Crystal  Symmetry  Case  Functional  Remark  Result
dissociation of one N(CH3)2 ligand from adsorbed Mo((CH3)3CN)2(N(CH3)2)2, giving Mo((CH3)3CN)2(N(CH3)2)* and N(CH3)2*, on Mo(110) at a CO precoverage of 9.1 nm⁻²  -  surface cell area 1.75 nm²  r²SCAN+rVV10//rev-vdW-DF2  the same calculation in rev-vdW-DF2 missed its lab check on clean surfaces' barriers  forward activation barrier from the adsorbed reactant 0.03 eV
HfB2  P6/mmm  C hopping between interstitial positions, at the highest saddle for in-plane diffusion in (001), C coordinated by 2 B, host B displaced off lattice sites  r2SCAN meta-GGA  rough, from a coarse k-mesh  defect relaxation volume 11.1 Å^3
Ir(CH2CHCH2)3 on CH2CHCH2-precovered Ir(111) (3.1 CH2CHCH2/nm²)  -  surface cell area 1.61 nm²  rev-vdW-DF2  -  total net Bader charge summed over the adsorbate atoms -0.16 e; Δφ on adsorption 0.11 eV; highest harmonic vibrational frequency of the adsorbate 3109 1/cm
the gas-phase protolysis Ni(acac)2 + HI → Ni(acac)I + Hacac  -  Hacac: acetylacetone (enol), acac: acetylacetonate  transition-state theory with Eckart tunneling on PBE0-D3(BJ)//ωB97X-D3(BJ) (ωB97X-V for some structures)  the same calculation in ωB97M-V missed its lab check on rates; a ground state's spin is unsure; overstated, as the saddle lies below the reactants  log10 of the high-pressure-limit rate constant (cm³ molecule⁻¹ s⁻¹) at 100 °C -10.4; log10 of the high-pressure-limit rate constant (cm³ molecule⁻¹ s⁻¹) at 200 °C -11.0; log10 of the high-pressure-limit rate constant (cm³ molecule⁻¹ s⁻¹) at 300 °C -11.3; log10 of the high-pressure-limit rate constant (cm³ molecule⁻¹ s⁻¹) at 400 °C -11.6
diamond cubic Si  Fd-3m  In on Si's site next to interstitial Co, charge 0, spin 1, about C3v symmetry  HSE06 hybrid DFT  -  N↑ − N↓ summed over all Co atoms 1.81 electrons; N↑ − N↓ summed over all In atoms 0.04 electrons; N↑ − N↓ summed over all Si atoms 0.15 electrons
reaction Pt(CH3)3(Cp)* → Pt(CH3)2(Cp)* + CH3* on Si-terminated PtSi(011) (axes b < a < c) precovered with 2.5 H per nm²  -  surface cell area 1.58 nm²  rev-vdW-DF2  this method missed its lab check on clean surfaces' barriers; only an estimate, as no saddle converged  forward activation barrier from the adsorbed reactant 0.52 eV
cubic GaAs  -  Ti dopant on a Ga site (TiGa), charge -1, spin 1, about Td symmetry, nucleus: Ga with 4 As at 2.42 to 2.47 Å, 4.03 Å from the atom with the most spin, mean of 12 alike  HSE06 hybrid DFT  the isotropic part lacks core polarization  ⁶⁹Ga principal hyperfine coupling constant (smallest in magnitude) 50.1 MHz; intermediate-magnitude principal value of the ⁶⁹Ga hyperfine tensor 50.1 MHz; gallium-69 hyperfine parameter along the principal axis of strongest coupling 53.5 MHz
Ge(OH)3–OGe(OH)3 + H2O (aqueous Ge–O cleavage, GeO2 cluster model)  -  in neat water with 4 additional explicit waters, associative route  PBE0-D3(BJ)/SMD//B3LYP-D4  this method missed its lab check; in ωB97M-V/SMD it lies below a neighboring minimum, so is no barrier from that side  ΔG_TS1 relative to the sum of the isolated reactants (Ge–O bond making, T = 25 °C) 22.2 kJ mol⁻¹; G(TS2) − G(separated reactants) for H transfer at 25 °C 35.5 kJ mol⁻¹; ΔG(TS3, H transfer) vs. separated reactants at 25 °C 36.7 kJ mol⁻¹; free energy of the Ge–O bond-breaking transition state TS4 relative to the isolated reactants at 25 °C 28.9 kJ mol⁻¹